{"formula": "ZnCo2Zr2", "sg": "P4/mbm", "xc": "r2SCAN+rVV10", "formation energy from the elements [eV/atom]": -0.23}